When a sheet of CoSb2F12 in P-1 (2 layers) is calculated with HSE06, the magnetic moment per atom is 0.20 μB/atom.

When YFe4Si2 in P42/mnm is calculated with HISS, the magnetic moment per atom is 1.48 μB/atom.